Calculated properties

The reaction H(g) + NH2* → NH* + H2(g) (abstraction by a radical) at a surface Si atom on otherwise H-covered 4H-SiC(11-20) (H adsorbed on a neighbouring C atom, 1.07 nm² slab cell) was studied in r2SCAN+rVV10, where its zero-point correction to the activation barrier (from the adsorbed state) equals -0.08 eV, its zero-point correction to the transition-state energy (relative to the separated reactants) equals -0.03 eV, its zero-point correction to the adsorption energy before reaction equals 0.04 eV and its zero-point correction to the reaction energy (from the separated reactants to the separated products) equals -0.09 eV.

Within r2SCAN+rVV10, the reaction SiH2Cl* → SiHCl* + H* (decomposition of an adsorbed fragment; the group's H moves to a surface Si atom that is two bonds from its site, and its Si atom bonds to a surface Si atom that is bonded to its site) at two neighbouring rebonded atoms at a step's foot (Si-SiH2Cl and Si-Cl) on otherwise bare Si(001)-2×1 surface with rebonded SB-type steps (4.73 nm² surface cell) (remark: a bare dimer is flat rather than buckled in some state; the steps were kept buckled, though a level form with spins is lower in some methods) is found to have a zero-point correction to the activation barrier of -0.10 eV and a zero-point correction to the reaction energy of 0.00 eV.